First-principles data

r2SCAN meta-GGA run on CsCrUO6(OH)·H2O [P2_1/c] finished: number of 5p electrons per cesium atom in filled states = 6.0, barycentre of the filled part of the Cs 5p band referenced to the valence band edge E_v = -5.44 eV, number of 3d electrons per chromium atom in filled states = 3.9, barycentre of the filled part of the Cr 3d band referenced to the valence band edge E_v = -3.69 eV, number of 6d electrons per uranium atom in filled states = 1.6, barycentre of the filled part of the U 6d band referenced to the valence band edge E_v = -3.08 eV
r2SCAN meta-GGA run on La2RhZn3 [Pmm2] finished: number of 5d electrons per lanthanum atom in filled states = 2.5, centre of gravity of the occupied La 5d states with respect to the Fermi energy = -2.04 eV, number of 4f electrons per lanthanum atom in filled states = 0.2, centre of gravity of the occupied La 4f states with respect to the Fermi energy = -1.46 eV, number of 4d electrons per rhodium atom in filled states = 8.5, centre of gravity of the occupied Rh 4d states with respect to the Fermi energy = -2.19 eV
r2SCAN+U run on SrMoO3 [C2/m] finished: number of 4d electrons per molybdenum atom in filled states = 3.8, barycentre of the filled part of the Mo 4d band referenced to the valence band edge E_v = -4.26 eV, number of 2p electrons per oxygen atom in filled states = 5.1, barycentre of the filled part of the O 2p band referenced to the valence band edge E_v = -4.24 eV
r2SCAN meta-GGA run on Zn2SnSiP4 [I-4] finished: number of 3p electrons per phosphorus atom in filled states = 4.1, barycentre of the filled part of the P 3p band referenced to the valence band edge E_v = -3.00 eV
r2SCAN meta-GGA run on YIr2Al4 [Pnma] finished: number of 4d electrons per yttrium atom in filled states = 2.2, centre of gravity of the occupied Y 4d states with respect to the Fermi energy = -2.62 eV, number of 5d electrons per iridium atom in filled states = 8.2, centre of gravity of the occupied Ir 5d states with respect to the Fermi energy = -2.95 eV, number of 3p electrons per aluminum atom in filled states = 2.0, centre of gravity of the occupied Al 3p states with respect to the Fermi energy = -3.51 eV
r2SCAN meta-GGA run on La3Rh2CuIn3 [P-62m] finished: number of 5d electrons per lanthanum atom in filled states = 2.2, centre of gravity of the occupied La 5d states with respect to the Fermi energy = -2.22 eV, number of 4f electrons per lanthanum atom in filled states = 0.2, centre of gravity of the occupied La 4f states with respect to the Fermi energy = -1.52 eV, number of 4d electrons per rhodium atom in filled states = 8.4, centre of gravity of the occupied Rh 4d states with respect to the Fermi energy = -2.11 eV
r2SCAN meta-GGA run on YRu2RhB2 [Cmmm] finished: number of 4d electrons per yttrium atom in filled states = 1.9, centre of gravity of the occupied Y 4d states with respect to the Fermi energy = -2.50 eV, number of 4d electrons per ruthenium atom in filled states = 7.3, centre of gravity of the occupied Ru 4d states with respect to the Fermi energy = -2.64 eV, number of 4d electrons per rhodium atom in filled states = 8.2, centre of gravity of the occupied Rh 4d states with respect to the Fermi energy = -3.01 eV
r2SCAN meta-GGA run on Zr2Cr4Co3C3 [C2/c] finished: number of 2p electrons per carbon atom in filled states = 3.2, centre of gravity of the occupied C 2p states with respect to the Fermi energy = -4.58 eV
r2SCAN meta-GGA run on Sc7As3 [P6_3mc] finished: number of 3d electrons per scandium atom in filled states = 1.9, centre of gravity of the occupied Sc 3d states with respect to the Fermi energy = -1.54 eV, number of 4s electrons per arsenic atom in filled states = 1.6, centre of gravity of the occupied As 4s states with respect to the Fermi energy = -11.69 eV, number of 4p electrons per arsenic atom in filled states = 4.1, centre of gravity of the occupied As 4p states with respect to the Fermi energy = -3.73 eV
r2SCAN meta-GGA run on ScAu2Al2 [I4/mmm] finished: number of 3d electrons per scandium atom in filled states = 1.7, centre of gravity of the occupied Sc 3d states with respect to the Fermi energy = -1.84 eV, number of 5d electrons per gold atom in filled states = 9.6, centre of gravity of the occupied Au 5d states with respect to the Fermi energy = -5.65 eV, number of 3p electrons per aluminum atom in filled states = 2.4, centre of gravity of the occupied Al 3p states with respect to the Fermi energy = -3.95 eV
r2SCAN meta-GGA run on Ba2Pt4AgAs3 [P-4m2] finished: number of 5p electrons per barium atom in filled states = 6.0, centre of gravity of the occupied Ba 5p states with respect to the Fermi energy = -13.20 eV, number of 5d electrons per platinum atom in filled states = 9.1, centre of gravity of the occupied Pt 5d states with respect to the Fermi energy = -3.21 eV, number of 4d electrons per silver atom in filled states = 9.8, centre of gravity of the occupied Ag 4d states with respect to the Fermi energy = -4.78 eV
r2SCAN meta-GGA run on PtCuAl [C2/m] finished: number of 5d electrons per platinum atom in filled states = 9.1, centre of gravity of the occupied Pt 5d states with respect to the Fermi energy = -4.22 eV, number of 3d electrons per copper atom in filled states = 9.7, centre of gravity of the occupied Cu 3d states with respect to the Fermi energy = -3.31 eV, number of 3p electrons per aluminum atom in filled states = 2.4, centre of gravity of the occupied Al 3p states with respect to the Fermi energy = -4.72 eV
r2SCAN+rVV10 run on C4H6N14Ni [P-1] finished: number of 3d electrons per nickel atom in filled states = 8.3, barycentre of the filled part of the Ni 3d band referenced to the valence band edge E_v = -1.87 eV, number of 2p electrons per carbon atom in filled states = 2.5, barycentre of the filled part of the C 2p band referenced to the valence band edge E_v = -6.53 eV, number of 2p electrons per nitrogen atom in filled states = 3.0, barycentre of the filled part of the N 2p band referenced to the valence band edge E_v = -5.02 eV
r2SCAN meta-GGA run on MoFe2B [Cmcm] finished: number of 4d electrons per molybdenum atom in filled states = 5.3, centre of gravity of the occupied Mo 4d states with respect to the Fermi energy = -3.02 eV, number of 3d electrons per iron atom in filled states = 6.7, centre of gravity of the occupied Fe 3d states with respect to the Fermi energy = -2.85 eV, number of 2p electrons per boron atom in filled states = 2.8, centre of gravity of the occupied B 2p states with respect to the Fermi energy = -4.37 eV
r2SCAN meta-GGA run on Ag3OsBr2F6 [C2/m] finished: number of 4d electrons per silver atom in filled states = 9.9, barycentre of the filled part of the Ag 4d band referenced to the valence band edge E_v = -2.03 eV, number of 5d electrons per osmium atom in filled states = 5.0, barycentre of the filled part of the Os 5d band referenced to the valence band edge E_v = -5.27 eV, number of 4p electrons per bromine atom in filled states = 5.5, barycentre of the filled part of the Br 4p band referenced to the valence band edge E_v = -2.57 eV
r2SCAN+rVV10 run on BiSn2Te3 [Immm] finished: number of 5p electrons per tin atom in filled states = 2.0, number of 5s electrons per tellurium atom in filled states = 1.8, centre of gravity of the occupied Te 5s states with respect to the Fermi energy = -11.88 eV, number of 5p electrons per tellurium atom in filled states = 4.3, centre of gravity of the occupied Te 5p states with respect to the Fermi energy = -3.46 eV